First-principles data

At the r²SCAN level, substitutional As on the O site (As_O) in baddeleyite-type hafnium dioxide (threefold-coordinated O site, charge state -1, As displaced off-site on relaxation) shows an As–Hf distance for the 2 nearest Hf atoms among the neighbors of As and of its initial site of 2.43 angstrom, a spring constant for stretching between arsenic and each of the 2 closest hafnium atoms adjacent to it or to its initial position of 13.0 eV/Å², a d(As–Hf) for the 3rd closest Hf neighboring As or its starting site of 2.63 angstrom, an As–Hf stretching force constant for the 3rd nearest Hf among the neighbors of As and of its initial site of 5.2 eV/Å², a shortest As–O distance among the neighbors of As and of its initial site of 2.81 angstrom and a radial force constant for the shortest As–O contact (counting O atoms neighbouring As or its unrelaxed site) of 3.9 eV/Å². According to B3LYP-D4/C-PCM, the second transition state in the aqueous cleavage of the Si-O bond of Si-OH at a corner of the cube Si8O12, whose other corners bear H (a cluster model of SiO2) by HF with H3O⁺ (3 further explicit waters, etchant at 1 mol/L, its parts already together, associative path; at this point: H transfer) has an internuclear distance of the scissile Si–O bond to the leaving group of 1.754 angstrom and an imag. freq. (abs. value) of 416 cm-1. According to GGA-PBEsol, a random distribution of W on the Si sublattice of tungsten disilicide in No. 139 (5.8 defects per 100 lattice sites, i.e. 9% of the Si sublattice) has a volumetric mass density of 10.8 g/cm3 and a relative volume difference from the pristine crystal with the same number of sites (uncertain by 0.5 percentage points or more) of 2.6 %. At the rev-vdW-DF2 level, *Ta(CH2)(CH3)2Cl2 → *Ta(CH3)2Cl2 + *CH2 on the Si-terminated (10-12) facet of TaSi2 (remark: this method missed its lab check; the barrier may be far too high, as the path may not begin at the reactant's lowest pose) shows an activation barrier relative to the adsorbed reactant of 0.91 eV. According to scalar-relativistic ωB97M-V, an isolated neutral N–Pd atom pair (head-on approach along the lowest potential curve found, at the stated c.m. energy) (remark: not checked against measurements) has a distance of closest approach r_0 at E = 1 eV of 1.438 angstrom, a distance of closest approach r_0 at E = 3 eV of 1.361 angstrom, a distance of closest approach r_0 at E = 10 eV of 1.215 angstrom, a distance of closest approach r_0 at E = 30 eV of 1.035 angstrom, a distance of closest approach r_0 at E = 100 eV of 0.818 angstrom and a distance of closest approach r_0 at E = 300 eV of 0.632 angstrom. According to rev-vdW-DF2, one Ta atom on free-standing monolayer 1H-TaS2 with O in place of one S of the upper face (at the transition state for passing through) has a height above the mid-plane of the sheet of 1.00 angstrom, a Bader charge on the Ta atom of 1.72 e, a Hirshfeld spin population of Ta, N↑ − N↓ of 0.00 μB, a spin moment of the whole cell (N↑ − N↓) of 0 μB, a minimum Ta–O distance of 1.85 angstrom and a minimum Ta–S distance of 2.43 angstrom. At the one-shot HSE06 on r2SCAN+rVV10 orbitals and geometries level, an isolated slab with 8 metal-atom layers built from bulk ferroelectric Pca21 ZrO2 in the (101) orientation (polar axis ∥ c, 1×2 cell (74 Å²), OH⁻ adsorption on the (+) face and H⁺ adsorption on the (−) face, 1 each per cell) (remark: not checked against measurements; sensitive to the arrangement of H; the k-mesh can miss a band edge) shows an electron affinity of the P+ face measured from the bulk E_C of 1.24 eV and a depth of the bulk conduction band minimum below the vacuum level of the negative polar face of 2.07 eV. According to RPBE//rev-vdW-DF2, the reaction C2H6* → 2 CH3* on Ni(111) (remark: not checked against measurements) has a reaction energy at infinite separation of the adsorbed species of 0.76 eV. According to RPBE + defect scattering theory, substitutional Ru on the Al site (Ru_Al) in CuAl in No. 12 (Al sublattice 4i, first neighbor Cu, first-neighbor distance 2.43 Å, cell choice β = 125°) (remark: not checked against measurements) has a direction-averaged residual resistivity per atomic percent in the dilute limit of 23.7 μΩ cm per at.%. At the HSE06 on r2SCAN geometries level, an O atom (bonded to 3 Ga; 3.95 Å from the defect) at an O vacancy (charge 0; the missing O was bonded to 3 Ga; nearest metals Ga at 1.6 Å, Ga at 1.6 Å, Ga at 2.3 Å, Ga at 3.3 Å and Ga at 3.7 Å) in amorphous Ga-Zn oxide (Ga:Zn = 5:1) (remark: such values missed their lab check; a learned potential made the glass) shows a NQCC C_Q for ¹⁷O of 5.90 MHz. According to HSE06-D3(BJ)//r2SCAN+rVV10, the reaction Si2H6(g) → SiH3* + SiH3* (dissociative adsorption) at the two atoms of one dimer (bare Si and bare Si) on hydrogen-passivated (2×1) reconstruction of the silicon (001) surface, outside the reaction site (cell cross-section 2.36 nm² parallel to the surface) (remark: r2SCAN+rVV10 missed its lab check on barriers) has an activation energy from the adsorbed state of 0.59 eV, an apparent activation energy (TS relative to the separated reactants) of -0.05 eV, an E_a,rev of 2.84 eV and a maximum uphill energy along the reaction pathway, from any state to any later one of 0.59 eV. According to B2GP-PLYP-D3(BJ)//ωB97X-D3(BJ), the gas-phase dissociation ZrCpCl3 → ZrCpCl2 + Cl (remark: not checked against measurements) has a ΔE_diss(0 K) of 4.79 eV. At the r2SCAN ΔSCF level, substitutional Zn on the Ti site (Zn_Ti) in rutile titania (charge 0, atom: Zn with 5 O at 1.97 to 2.04 Å, part of the defect) (remark: such values missed their lab check, which had only other elements) shows a Zn 2p BE shift referenced to the zinc-on-titanium defect with charge -2 of 0.35 eV, an initial-state term of ΔE_B(Zn 2p) (reference: Zn on the Ti site, defect charge -2) of 0.49 eV and a Zn 2p XPS shift due to final-state effects (referenced to zinc substituting for titanium in the -2 charge state) of -0.14 eV. According to PBEsol on r2SCAN geometries, amorphous Cu50Ta50 with one Cu atom replaced by Mg (mean of the per-site values) (remark: not checked against measurements; a learned potential made the glass; only 1 site gave a value; sites were chosen for an easy hop of the host's atom) has a vacancy-mediated migration barrier into an adjacent Cu vacancy of 0.81 eV. At the a mean-field microkinetic model on r2SCAN+rVV10//rev-vdW-DF2 (worse than guessing on published processes) level, thermal ALD of Ru on Ru(10-15) using RuO4 and HCOOH (doses: 10 Pa for 2 s then 100 Pa for 10 s, with 5 s purges) (remark: this model missed its lab check; every site acts as a step edge in the model; no growth of Ru; that may be false, as this functional puts deposition too far uphill) shows a net Ru growth per cycle at 100 °C of 0.00 atoms/nm². According to GGA-PBEsol, S substituting for Al at the Σ5 (310)[001] symmetric tilt grain boundary in L1_2-Al3Sc (one segregated atom for every 1.06 nm² of boundary) (remark: not checked against measurements) has a solute segregation energy to the energetically preferred site from a substitutional site in bulk Al3Sc (negative if bound) of -1.78 eV. According to GGA-PBEsol, randomly placed Rh vacancies in RhSi in Pnma (3.0 per 100 lattice sites, or 6% of the Rh sites) has a Fermi-level DOS per atom of 0.32 states/(eV atom). According to GGA-PBEsol, perovskite SrTiO3 with 1 Hf for Ti in 4 formula units ((001) film clamped to the lattice of SrRuO3, space group P1) (remark: not checked against measurements; functionals give different space groups; for one orientation of the dopants) has a softest optical mode frequency at Γ (20 atoms per cell, LO-TO splitting not included) of 30 cm-1 and an ω_max(Γ) (optical modes, 20-atom cell, no LO-TO splitting) of 832 cm-1. According to PBEsol on r2SCAN+rVV10 geometries, rutile TiO2 with 4 Ga for Ti and 4 Ta for Ti in 8 formula units (lowest arrangement found, stress-free, space group P-421m, the ideal rutile cell's axes a ≤ b) (remark: this method missed its lab check) has an ion-clamped dielectric constant in the a direction of 5.10, an optical dielectric constant along the b axis of 5.10 and a high-frequency dielectric constant along c of 5.45. At the GGA-PBEsol level, P substituting for Zr in an off-center position in zirconium disilicide in No. 63 (remark: not checked against measurements) shows an E_f − E_f,min for P sites, Zr-rich limit bounded by zero native defect formation energy of 5.44 eV, an E_f − E_f,min for P sites, Si-rich limit bounded by zero native defect formation energy of 0.00 eV and a formation energy above that of the most favorable P site, for chemical potentials at the middle of their allowed range of 2.70 eV. At the r2SCAN with spin–orbit coupling level, ZrPdSb in No. 62 (r2SCAN cell and atomic positions, with c > a > b) shows a ρ₀λ product along a (constant mean free path approximation) of 21.5 ×10⁻¹⁶ Ω m², a ρ₀λ product along b (constant mean free path approximation) of 39.0 ×10⁻¹⁶ Ω m², a resistivity–mean free path product for transport along c, constant-λ approximation of 29.1 ×10⁻¹⁶ Ω m² and a ρ_0λ from the directionally averaged conductivity in the constant-mean-free-path approximation of 28.1 ×10⁻¹⁶ Ω m². At the r2SCAN + Boltzmann transport with a constant relaxation time level, LaNi2Si in No. 166 (structure optimized with r2SCAN) (remark: this method missed its lab check on Hall coefficients for a constant mean free path; so anisotropic that a polycrystal's value can lie far from the mean) shows a low-field ordinary Hall constant at 295 K for a field applied along the a direction (positive if hole-like) of 1.75 ×10⁻¹⁰ m³/C, a normal Hall coefficient at 295 K in a weak magnetic field parallel to c (negative for n-type conduction) of 3.02 ×10⁻¹⁰ m³/C and an orientation-averaged normal Hall coefficient at 295 K (low field, negative for n-type conduction) of 2.18 ×10⁻¹⁰ m³/C. According to ωB97X-D3(BJ), gaseous Ga(OH)3⁻ (doublet, anion of: trihydroxogallium) has a distance from the gallium centre to a ligand oxygen atom of 1.883 angstrom and a ∠O–Ga–O of 107 °. According to rev-vdW-DF2, O in place of one Si atom 0.5 Å below the Si-terminated tetragonal MoSi2(112) surface (O relaxes off the site) (remark: this method missed its lab check on pure metals) has an E_f(O_Si) referenced to H2O(g) − H2(g) and solid Si of 0.31 eV and a segregation energy E_seg with respect to the same type of site at a depth of 4.4 Å (negative if this site is favoured) of -3.10 eV.